BeMo3Se4 (P1, no. 1)
functional: r2SCAN meta-GGA
density: 6.47 g/cm^3
cohesive energy (E_coh): 4.42 eV atom⁻¹

AgFeO6Pt2 (C2/m, no. 12)
functional: r²SCAN+U
density: 7.45 g/cm^3
E_hull (compound itself excluded from the hull): 71 meV per atom

LuOsSi3 (I4mm, no. 107)
functional: r2SCAN meta-GGA
density: 8.90 g/cm^3
E_hull (compound itself excluded from the hull): 85 meV per atom
cohesive energy (E_coh): 5.83 eV atom⁻¹
DOS at E_F: 0.36 per eV per atom

AsSTaZr (P3m1, no. 156)
functional: r²SCAN+rVV10
density: 9.01 g/cm^3
E_hull (compound itself excluded from the hull): 71 meV per atom
cohesive energy (E_coh): 6.33 eV atom⁻¹
DOS at E_F: 0.10 per eV per atom

BaMgN3Ta (Cmcm, no. 63)
functional: r2SCAN meta-GGA
density: 7.26 g/cm^3
E_hull (compound itself excluded from the hull): 3 meV per atom
cohesive energy (E_coh): 5.65 eV atom⁻¹

AgInSeTe (I2_12_12_1, no. 24)
functional: r2SCAN meta-GGA
density: 5.75 g/cm^3
E_hull (compound itself excluded from the hull): 12 meV per atom
cohesive energy (E_coh): 2.96 eV atom⁻¹

D0a Ni3Ta
functional: r2SCAN meta-GGA
density: 12.39 g/cm^3
E_hull (compound itself excluded from the hull): -68 meV per atom
cohesive energy (E_coh): 5.79 eV atom⁻¹
DOS at E_F: 0.59 per eV per atom

NiTc7 (P-6m2, no. 187)
functional: r2SCAN meta-GGA
density: 11.24 g/cm^3
E_hull (compound itself excluded from the hull): 36 meV per atom
DOS at E_F: 1.03 per eV per atom

Al2CGa (P-3m1, no. 164)
functional: r2SCAN meta-GGA
density: 3.91 g/cm^3
E_hull (compound itself excluded from the hull): 96 meV per atom
cohesive energy (E_coh): 4.44 eV atom⁻¹
DOS at E_F: 0.11 per eV per atom

CaCo2O4 (P2/m)
functional: r²SCAN+rVV10
density: 5.02 g/cm^3
E_hull (compound itself excluded from the hull): 75 meV per atom
cohesive energy (E_coh): 5.29 eV atom⁻¹

C3Pr4Si8W8 (P4/mmm, no. 123)
functional: r2SCAN meta-GGA
density: 9.87 g/cm^3
E_hull (compound itself excluded from the hull): 31 meV per atom
DOS at E_F: 0.31 per eV per atom

B4Hf2InZr (P3m1, no. 156)
functional: r2SCAN meta-GGA
density: 9.65 g/cm^3
E_hull (compound itself excluded from the hull): 26 meV per atom
cohesive energy (E_coh): 6.60 eV atom⁻¹
DOS at E_F: 0.27 per eV per atom